First-principles data

Formula	Symmetry	Theory	Remark	Formation enthalpy [eV atom⁻¹]
NaRhF6 (sodium rhodium fluoride)	R-3	SevenNet-l3i5 (machine-learned potential)	-	-1.8
Ag2CuSnS4 (silver copper tin sulfide)	I-4	DFT-LDA	-	-0.3
Li-In-Mn-Sn compound LiInMn2Sn2	Imma	BEEF-vdW	-	0.0
CsRb3Te4	Pm	LAK	doubtful: it includes the strain energy of another functional's geometry	-1.0
MgAgF4 (magnesium silver fluoride)	P21/c	MS1	-	-2.3
Cs3NaS (cesium sodium sulfide)	Pm-3m	DFT (r2SCAN)	-	-0.7
ZnGa2Se2	R-3m	DFT-LDA	-	-0.2
Mo-Ir-Al compound MoIrAl	Imma	hybrid DFT (HSE06)	-	-0.4
CsLaO2 (cesium lanthanum oxide)	R-3m	DFT (PBEsol)	-	-2.7
TaNi4	I4/m	hybrid DFT (HSE06)	-	-0.2
NaLiMg2I6 (sodium lithium magnesium iodide)	Cm	DFT (r2SCAN)	-	-1.4
BeMgGe2As4	I-42m	hybrid DFT (HSE06)	-	-0.3
Ta2HfSi3C6	P3m1	MACE-MPA-0 (machine-learned potential)	-	0.0
In2Al2PSb2As	Pmm2	DFT (r2SCAN)	-	-0.3
Ta-Rh-Ru compound Ta2RhRu	P4/mmm	hybrid DFT (HSE06)	-	-0.5
CaYPd2	P4/mmm	RPA@r2SCAN	-	-0.8